| compound | space group | method | remark | result |
|---|---|---|---|---|
| Sn2TiO4 | P42/mbc | r2SCAN | without LO-TO splitting | ω_max(Γ) 653 cm⁻¹ |
| ordered Ba₀.₅Ca₀.₅AgP | P-3m1, trigonal | GW (G0W0 from r2SCAN) | - | theoretical band-gap energy 0.33 eV |